Ti in Fm3̄m, #225 by GGA-PBEsol => electronic density of states near the Fermi level (within about 0.4 eV) 1.630 states/eV per atom, total energy with respect to the P6/mmm structure 69.43 meV atom⁻¹
NbMo₃Te₈ in Pm, #6 by r²SCAN+rVV10 => electronic density of states near the Fermi level (within about 0.4 eV) 0.306 states/eV per atom
Hf2ZrNbO8 in Pmm2, +1.2% biaxial strain in the (010) plane by GGA-PBE (remark: doubtful) => electronic density of states near the Fermi level (within about 0.4 eV) 0.262 states/eV per atom
NbWMo₂S₈ in Pmm2, #25, (010) plane strained biaxially by -2% by PBE+D3(BJ) => electronic density of states near the Fermi level (within about 0.4 eV) 0.237 states/eV per atom, strain energy 12.52 meV atom⁻¹, average in-plane normal stress (+ tensile, − compressive) -5.880 GPa